Computed values

triclinic C$_{16}$H$_{16}$BrNO$_2$ (P-1) by r2SCAN+rVV10 -> V$_{zz}$(N) -10.8 ×10²¹ V/m², N quadrupolar asymmetry parameter η$_Q$ 0.02, magnitude of C$_Q$(N) 5.34 MHz, frequency of the uppermost N NQR line 4.03 MHz, V$_{zz}$(Br) 68.0 ×10²¹ V/m², Br quadrupolar asymmetry parameter η$_Q$ 0.02
monoclinic intermetallic Mg$_8$IrGa$_2$ (C2/m) by DFT-r2SCAN -> V$_{zz}$(Ga) 3.86 ×10²¹ V/m², Ga quadrupolar asymmetry parameter η$_Q$ 0.76, magnitude of C$_Q$(Ga) 16.0 MHz, frequency of the uppermost Ga NQR line 8.71 MHz